GGA-PBEsol gives a neutral nickel monovacancy (VNi) in NiCu2Al (space group F-43m) (32-atom cell) a mean radial displacement of the defect's first coordination shell (positive outward) of -0.082 Å and a maximum host-atom displacement Δr_max of 0.089 Å.
r2SCAN meta-GGA predicts that a neutral tungsten-on-barium antisite (WBa) in Ba2SrWO6 (space group R-3) (30-atom cell) has a mean radial displacement of the defect's first coordination shell (positive outward) of -0.250 Å and a maximum host-atom displacement Δr_max of 0.831 Å.
r2SCAN meta-GGA predicts that a neutral nitrogen monovacancy (VN) (next to 1 Al, 2 Ga and 1 Sc) in ScGaAl2N4 (space group Pm) (32-atom cell) has a mean radial displacement of the defect's first coordination shell (positive outward) of -0.066 Å and a maximum host-atom displacement Δr_max of 0.148 Å.
DFT-LDA gives a neutral ruthenium monovacancy (VRu) in SrRuO3 (SRO) (space group Cmcm) (30-atom cell) a mean radial displacement of the defect's first coordination shell (positive outward) of 0.244 Å and a maximum host-atom displacement Δr_max of 0.356 Å.
GGA-PBEsol predicts that a neutral Co-on-Fe antisite in FeCoB (space group Fmmm) (36-atom cell) has a mean radial displacement of the defect's first coordination shell (positive outward) of -0.003 Å and a maximum host-atom displacement Δr_max of 0.022 Å.
GGA-PBEsol predicts that a neutral silicon monovacancy (VSi) in Y3Si2F (space group P-4m2) (24-atom cell) has a mean radial displacement of the defect's first coordination shell (positive outward) of -0.117 Å and a maximum host-atom displacement Δr_max of 0.838 Å.
r2SCAN meta-GGA gives a neutral P-on-Al antisite (next to 1 As and 3 Sb) in Al4P2AsSb (space group R3m) (32-atom cell) a mean radial displacement of the defect's first coordination shell (positive outward) of 0.084 Å and a maximum host-atom displacement Δr_max of 0.171 Å.
r2SCAN meta-GGA gives a neutral gallium-on-indium antisite (GaIn) (site 3 of 3) in InGaAs2 (space group Amm2) (32-atom cell) a mean radial displacement of the defect's first coordination shell (positive outward) of -0.135 Å and a maximum host-atom displacement Δr_max of 0.146 Å.
GGA-PBE predicts that a neutral gallium-on-indium antisite (GaIn) in In2GaAlO6 (space group P-6m2) (30-atom cell) has a mean radial displacement of the defect's first coordination shell (positive outward) of -0.130 Å and a maximum host-atom displacement Δr_max of 0.131 Å.
PBE+D3(BJ) predicts that a neutral indium monovacancy (VIn) in InGaS2 (space group P-6m2) (32-atom cell) has a mean radial displacement of the defect's first coordination shell (positive outward) of -0.380 Å and a maximum host-atom displacement Δr_max of 1.632 Å.
r2SCAN meta-GGA predicts that a neutral nitrogen monovacancy (VN) (next to 4 In and 2 Sc) in ScInN2 (space group Pmmn) (32-atom cell) has a mean radial displacement of the defect's first coordination shell (positive outward) of -0.002 Å and a maximum host-atom displacement Δr_max of 0.106 Å.
GGA-PBEsol gives a neutral Sb-on-As antisite in Al4Sb3As (space group P-43m) (32-atom cell) a mean radial displacement of the defect's first coordination shell (positive outward) of 0.155 Å and a maximum host-atom displacement Δr_max of 0.155 Å.
r2SCAN meta-GGA gives a neutral lanthanum-on-sodium antisite (LaNa) in NaLaZr2O6 (space group Imm2) (40-atom cell) a mean radial displacement of the defect's first coordination shell (positive outward) of -0.084 Å and a maximum host-atom displacement Δr_max of 0.156 Å.
GGA-PBE gives a neutral phosphorus monovacancy (VP) in zinc blende aluminium phosphide (space group F-43m) (54-atom cell) a mean radial displacement of the defect's first coordination shell (positive outward) of -0.146 Å and a maximum host-atom displacement Δr_max of 0.146 Å.
r2SCAN meta-GGA gives a neutral aluminum monovacancy (VAl) in Cr3Si-type triniobium aluminide (32-atom cell) a mean radial displacement of the defect's first coordination shell (positive outward) of 0.013 Å and a maximum host-atom displacement Δr_max of 0.019 Å.
GGA-PBE gives a neutral Li-on-Ag antisite in Li2AuAgCd4 (space group R3m) (32-atom cell) a mean radial displacement of the defect's first coordination shell (positive outward) of -0.020 Å and a maximum host-atom displacement Δr_max of 0.370 Å.
GGA-PBE predicts that a neutral nitrogen monovacancy (VN) (next to 3 Al and 1 Ga) in Ga2AlN3 (space group P63mc) (36-atom cell) has a mean radial displacement of the defect's first coordination shell (positive outward) of -0.011 Å and a maximum host-atom displacement Δr_max of 0.153 Å.
GGA-PBE gives a neutral titanium-on-vanadium antisite (Ti_V) (6-fold site) in TiV3O8 (space group Cm) (36-atom cell) a mean radial displacement of the defect's first coordination shell (positive outward) of 0.016 Å and a maximum host-atom displacement Δr_max of 0.077 Å.
r2SCAN meta-GGA gives a neutral Te vacancy (site 1 of 6) in MgZn2Te3 (space group Cm) (36-atom cell) a mean radial displacement of the defect's first coordination shell (positive outward) of -0.012 Å and a maximum host-atom displacement Δr_max of 1.281 Å.
GGA-PBEsol gives a neutral Al vacancy in Ga4AlAs5 (space group I-4) (40-atom cell) a mean radial displacement of the defect's first coordination shell (positive outward) of -0.313 Å and a maximum host-atom displacement Δr_max of 0.314 Å.
GGA-PBEsol predicts that a neutral zinc monovacancy (VZn) (10-fold site) in NaZn13 (space group Fm-3c) (28-atom cell) has a mean radial displacement of the defect's first coordination shell (positive outward) of -0.066 Å and a maximum host-atom displacement Δr_max of 0.164 Å.
PBE+D3(BJ) predicts that a neutral hafnium monovacancy (VHf) in α-hafnium nitride bromide (24-atom cell) has a mean radial displacement of the defect's first coordination shell (positive outward) of 0.109 Å and a maximum host-atom displacement Δr_max of 0.143 Å.
r2SCAN meta-GGA predicts that a neutral strontium monovacancy (VSr) in cubic STO (40-atom cell) has a mean radial displacement of the defect's first coordination shell (positive outward) of 0.079 Å and a maximum host-atom displacement Δr_max of 0.079 Å.
GGA-PBE predicts that a neutral hafnium-on-germanium antisite (HfGe) (site 2 of 2) in HfZrGe2O8 (space group I-4) (24-atom cell) has a mean radial displacement of the defect's first coordination shell (positive outward) of 0.175 Å and a maximum host-atom displacement Δr_max of 0.182 Å.